Computed values

1. gaseous Sr(O2CH)2, name: bis(formato)strontium: binary-encounter-Bethe (BEB) theory on Hartree-Fock orbitals with an ωB97M-V threshold (remark: not checked against measurements) total electron-impact ionization cross section at 100 eV 11.6 Å², total electron-impact ionization cross section at 200 eV 9.89 Å², total electron-impact ionization cross section at 500 eV 6.13 Å², total electron-impact ionization cross section at 1000 eV 3.80 Å²
2. gaseous HfCl4(CO), name: carbonyltetrachlorohafnium: binary-encounter-Bethe (BEB) theory on Hartree-Fock orbitals with an ωB97M-V threshold (remark: not checked against measurements; Hartree-Fock's electronic state may differ from DFT's) total electron-impact ionization cross section at 100 eV 17.2 Å², total electron-impact ionization cross section at 200 eV 13.7 Å², total electron-impact ionization cross section at 500 eV 8.03 Å², total electron-impact ionization cross section at 1000 eV 4.87 Å²
3. gaseous GaH3, name: gallium trihydride: binary-encounter-Bethe (BEB) theory on Hartree-Fock orbitals with an ωB97M-V threshold (remark: not checked against measurements) total electron-impact ionization cross section at 100 eV 4.30 Å², total electron-impact ionization cross section at 200 eV 3.42 Å², total electron-impact ionization cross section at 500 eV 2.14 Å², total electron-impact ionization cross section at 1000 eV 1.37 Å²
4. gaseous CF3CH2, name: 2,2,2-trifluoroethyl radical: binary-encounter-Bethe (BEB) theory on Hartree-Fock orbitals with an ωB97M-V threshold (remark: not checked against measurements) total electron-impact ionization cross section at 100 eV 6.42 Å², total electron-impact ionization cross section at 200 eV 5.86 Å², total electron-impact ionization cross section at 500 eV 3.85 Å², total electron-impact ionization cross section at 1000 eV 2.45 Å²
5. gaseous SnO(OH), name: hydroxooxotin: binary-encounter-Bethe (BEB) theory on Hartree-Fock orbitals with an ωB97M-V threshold (remark: not checked against measurements) total electron-impact ionization cross section at 100 eV 6.42 Å², total electron-impact ionization cross section at 200 eV 5.25 Å², total electron-impact ionization cross section at 500 eV 3.17 Å², total electron-impact ionization cross section at 1000 eV 1.94 Å²
6. gaseous AlCl3(C2H4), name: trichloro(ethylene)aluminium: binary-encounter-Bethe (BEB) theory on Hartree-Fock orbitals with an ωB97M-V threshold (remark: not checked against measurements) total electron-impact ionization cross section at 100 eV 15.7 Å², total electron-impact ionization cross section at 200 eV 12.2 Å², total electron-impact ionization cross section at 500 eV 6.99 Å², total electron-impact ionization cross section at 1000 eV 4.20 Å²
7. gaseous GeF4(NHMe2), name: (dimethylamine)tetrafluorogermanium: binary-encounter-Bethe (BEB) theory on Hartree-Fock orbitals with an ωB97M-V threshold (remark: not checked against measurements) total electron-impact ionization cross section at 100 eV 12.9 Å², total electron-impact ionization cross section at 200 eV 11.4 Å², total electron-impact ionization cross section at 500 eV 7.29 Å², total electron-impact ionization cross section at 1000 eV 4.57 Å²
8. gaseous SnH2Cl2, name: dichlorodihydridotin: binary-encounter-Bethe (BEB) theory on Hartree-Fock orbitals with an ωB97M-V threshold (remark: not checked against measurements) total electron-impact ionization cross section at 100 eV 9.93 Å², total electron-impact ionization cross section at 200 eV 7.52 Å², total electron-impact ionization cross section at 500 eV 4.24 Å², total electron-impact ionization cross section at 1000 eV 2.52 Å²
9. gaseous RuF3(NH2), name: amidotrifluororuthenium: binary-encounter-Bethe (BEB) theory on Hartree-Fock orbitals with an ωB97M-V threshold (remark: not checked against measurements; its ionization threshold is unsure; Hartree-Fock's electronic state may differ from DFT's; a ground state's spin is unsure) total electron-impact ionization cross section at 100 eV 9.08 Å², total electron-impact ionization cross section at 200 eV 8.29 Å², total electron-impact ionization cross section at 500 eV 5.45 Å², total electron-impact ionization cross section at 1000 eV 3.46 Å²
10. gaseous Ta(tBu)F4, name: (tert-butyl)tetrafluorotantalum: binary-encounter-Bethe (BEB) theory on Hartree-Fock orbitals with an ωB97M-V threshold (remark: not checked against measurements; Hartree-Fock's electronic state may differ from DFT's) total electron-impact ionization cross section at 100 eV 16.5 Å², total electron-impact ionization cross section at 200 eV 14.2 Å², total electron-impact ionization cross section at 500 eV 8.97 Å², total electron-impact ionization cross section at 1000 eV 5.60 Å²
11. gaseous BCl2(OSiH3), name: dichloro(siloxy)borane: binary-encounter-Bethe (BEB) theory on Hartree-Fock orbitals with an ωB97M-V threshold (remark: not checked against measurements) total electron-impact ionization cross section at 100 eV 12.0 Å², total electron-impact ionization cross section at 200 eV 9.50 Å², total electron-impact ionization cross section at 500 eV 5.54 Å², total electron-impact ionization cross section at 1000 eV 3.34 Å²
12. gaseous CoH2F, name: fluorodihydridocobalt: binary-encounter-Bethe (BEB) theory on Hartree-Fock orbitals with an ωB97M-V threshold (remark: not checked against measurements; its ionization threshold is unsure; Hartree-Fock's electronic state may differ from DFT's; a ground state's spin is unsure; a species has a lower, rearranged form) total electron-impact ionization cross section at 100 eV 5.08 Å², total electron-impact ionization cross section at 200 eV 4.64 Å², total electron-impact ionization cross section at 500 eV 3.15 Å², total electron-impact ionization cross section at 1000 eV 2.04 Å²
13. gaseous AlMe2(OCH2CF3), name: dimethyl(2,2,2-trifluoroethoxo)aluminium: binary-encounter-Bethe (BEB) theory on Hartree-Fock orbitals with an ωB97M-V threshold (remark: not checked against measurements) total electron-impact ionization cross section at 100 eV 15.8 Å², total electron-impact ionization cross section at 200 eV 13.3 Å², total electron-impact ionization cross section at 500 eV 8.23 Å², total electron-impact ionization cross section at 1000 eV 5.11 Å²
14. gaseous NiOF, name: fluorooxonickel: binary-encounter-Bethe (BEB) theory on Hartree-Fock orbitals with an ωB97M-V threshold (remark: not checked against measurements; its ionization threshold is unsure; Hartree-Fock's electronic state may differ from DFT's) total electron-impact ionization cross section at 100 eV 4.83 Å², total electron-impact ionization cross section at 200 eV 4.62 Å², total electron-impact ionization cross section at 500 eV 3.24 Å², total electron-impact ionization cross section at 1000 eV 2.13 Å²
15. gaseous PdO(OH), name: hydroxooxopalladium: binary-encounter-Bethe (BEB) theory on Hartree-Fock orbitals with an ωB97M-V threshold (remark: not checked against measurements; its ionization threshold is unsure; Hartree-Fock's electronic state may differ from DFT's) total electron-impact ionization cross section at 100 eV 7.52 Å², total electron-impact ionization cross section at 200 eV 6.61 Å², total electron-impact ionization cross section at 500 eV 4.23 Å², total electron-impact ionization cross section at 1000 eV 2.66 Å²
16. gaseous SiCl2, name: silicon dichloride: binary-encounter-Bethe (BEB) theory on Hartree-Fock orbitals with an ωB97M-V threshold (remark: not checked against measurements) total electron-impact ionization cross section at 100 eV 8.81 Å², total electron-impact ionization cross section at 200 eV 6.68 Å², total electron-impact ionization cross section at 500 eV 3.77 Å², total electron-impact ionization cross section at 1000 eV 2.25 Å²
17. gaseous Si(nBu)F3, name: butyltrifluorosilane: binary-encounter-Bethe (BEB) theory on Hartree-Fock orbitals with an ωB97M-V threshold (remark: not checked against measurements) total electron-impact ionization cross section at 100 eV 14.6 Å², total electron-impact ionization cross section at 200 eV 12.3 Å², total electron-impact ionization cross section at 500 eV 7.61 Å², total electron-impact ionization cross section at 1000 eV 4.72 Å²
18. gaseous GaCl2(OSiMe3), name: dichloro(trimethylsiloxo)gallium: binary-encounter-Bethe (BEB) theory on Hartree-Fock orbitals with an ωB97M-V threshold (remark: not checked against measurements) total electron-impact ionization cross section at 100 eV 20.6 Å², total electron-impact ionization cross section at 200 eV 16.5 Å², total electron-impact ionization cross section at 500 eV 9.85 Å², total electron-impact ionization cross section at 1000 eV 6.04 Å²
19. gaseous RhF3, name: rhodium trifluoride: binary-encounter-Bethe (BEB) theory on Hartree-Fock orbitals with an ωB97M-V threshold (remark: not checked against measurements; Hartree-Fock's electronic state may differ from DFT's) total electron-impact ionization cross section at 100 eV 6.76 Å², total electron-impact ionization cross section at 200 eV 6.34 Å², total electron-impact ionization cross section at 500 eV 4.27 Å², total electron-impact ionization cross section at 1000 eV 2.74 Å²
20. gaseous BrF, name: bromine monofluoride: binary-encounter-Bethe (BEB) theory on Hartree-Fock orbitals with an ωB97M-V threshold (remark: not checked against measurements) total electron-impact ionization cross section at 100 eV 4.64 Å², total electron-impact ionization cross section at 200 eV 3.80 Å², total electron-impact ionization cross section at 500 eV 2.30 Å², total electron-impact ionization cross section at 1000 eV 1.41 Å²
21. gaseous c-C4H3F5, name: 1,1,2,2,3-pentafluorocyclobutane: binary-encounter-Bethe (BEB) theory on Hartree-Fock orbitals with an ωB97M-V threshold (remark: not checked against measurements) total electron-impact ionization cross section at 100 eV 11.1 Å², total electron-impact ionization cross section at 200 eV 10.2 Å², total electron-impact ionization cross section at 500 eV 6.72 Å², total electron-impact ionization cross section at 1000 eV 4.27 Å²
22. gaseous GeF3I, name: trifluoroiodogermane: binary-encounter-Bethe (BEB) theory on Hartree-Fock orbitals with an ωB97M-V threshold (remark: not checked against measurements) total electron-impact ionization cross section at 100 eV 9.25 Å², total electron-impact ionization cross section at 200 eV 7.73 Å², total electron-impact ionization cross section at 500 eV 4.78 Å², total electron-impact ionization cross section at 1000 eV 2.97 Å²
23. gaseous c-C3H6, name: cyclopropane: binary-encounter-Bethe (BEB) theory on Hartree-Fock orbitals with an ωB97M-V threshold (remark: not checked against measurements) total electron-impact ionization cross section at 100 eV 7.63 Å², total electron-impact ionization cross section at 200 eV 6.02 Å², total electron-impact ionization cross section at 500 eV 3.51 Å², total electron-impact ionization cross section at 1000 eV 2.12 Å²
24. gaseous SbF2Br, name: bromodifluoroantimony: binary-encounter-Bethe (BEB) theory on Hartree-Fock orbitals with an ωB97M-V threshold (remark: not checked against measurements) total electron-impact ionization cross section at 100 eV 8.69 Å², total electron-impact ionization cross section at 200 eV 7.11 Å², total electron-impact ionization cross section at 500 eV 4.30 Å², total electron-impact ionization cross section at 1000 eV 2.65 Å²
25. gaseous hfac, name: the neutral radical of the hexafluoroacetylacetonato ligand: binary-encounter-Bethe (BEB) theory on Hartree-Fock orbitals with an ωB97M-V threshold (remark: not checked against measurements) total electron-impact ionization cross section at 100 eV 14.5 Å², total electron-impact ionization cross section at 200 eV 13.4 Å², total electron-impact ionization cross section at 500 eV 8.91 Å², total electron-impact ionization cross section at 1000 eV 5.69 Å²
26. gaseous GaCl3(AsH3), name: (arsine)trichlorogallium: binary-encounter-Bethe (BEB) theory on Hartree-Fock orbitals with an ωB97M-V threshold (remark: not checked against measurements) total electron-impact ionization cross section at 100 eV 15.7 Å², total electron-impact ionization cross section at 200 eV 12.2 Å², total electron-impact ionization cross section at 500 eV 7.18 Å², total electron-impact ionization cross section at 1000 eV 4.39 Å²
27. gaseous BiBr3, name: bismuth tribromide: binary-encounter-Bethe (BEB) theory on Hartree-Fock orbitals with an ωB97M-V threshold (remark: not checked against measurements) total electron-impact ionization cross section at 100 eV 14.8 Å², total electron-impact ionization cross section at 200 eV 10.9 Å², total electron-impact ionization cross section at 500 eV 6.03 Å², total electron-impact ionization cross section at 1000 eV 3.57 Å²
28. gaseous ZnCl2(NCMe), name: (acetonitrile)dichlorozinc: binary-encounter-Bethe (BEB) theory on Hartree-Fock orbitals with an ωB97M-V threshold (remark: not checked against measurements) total electron-impact ionization cross section at 100 eV 14.6 Å², total electron-impact ionization cross section at 200 eV 11.8 Å², total electron-impact ionization cross section at 500 eV 7.21 Å², total electron-impact ionization cross section at 1000 eV 4.48 Å²
29. gaseous i-C3F7OCH3, name: heptafluoroisopropyl methyl ether: binary-encounter-Bethe (BEB) theory on Hartree-Fock orbitals with an ωB97M-V threshold (remark: not checked against measurements) total electron-impact ionization cross section at 100 eV 13.8 Å², total electron-impact ionization cross section at 200 eV 12.9 Å², total electron-impact ionization cross section at 500 eV 8.64 Å², total electron-impact ionization cross section at 1000 eV 5.53 Å²
30. gaseous TaF4(NHMe), name: tetrafluoro(methylamido)tantalum: binary-encounter-Bethe (BEB) theory on Hartree-Fock orbitals with an ωB97M-V threshold (remark: not checked against measurements; Hartree-Fock's electronic state may differ from DFT's) total electron-impact ionization cross section at 100 eV 11.4 Å², total electron-impact ionization cross section at 200 eV 10.2 Å², total electron-impact ionization cross section at 500 eV 6.64 Å², total electron-impact ionization cross section at 1000 eV 4.20 Å²
31. gaseous ZrCl4(thf), name: tetrachloro(tetrahydrofuran)zirconium: binary-encounter-Bethe (BEB) theory on Hartree-Fock orbitals with an ωB97M-V threshold (remark: not checked against measurements; Hartree-Fock's electronic state may differ from DFT's) total electron-impact ionization cross section at 100 eV 25.6 Å², total electron-impact ionization cross section at 200 eV 20.4 Å², total electron-impact ionization cross section at 500 eV 12.0 Å², total electron-impact ionization cross section at 1000 eV 7.25 Å²
32. gaseous TiCl(OMe)3, name: chlorotrimethoxotitanium: binary-encounter-Bethe (BEB) theory on Hartree-Fock orbitals with an ωB97M-V threshold (remark: not checked against measurements; Hartree-Fock's electronic state may differ from DFT's) total electron-impact ionization cross section at 100 eV 18.5 Å², total electron-impact ionization cross section at 200 eV 15.3 Å², total electron-impact ionization cross section at 500 eV 9.25 Å², total electron-impact ionization cross section at 1000 eV 5.68 Å²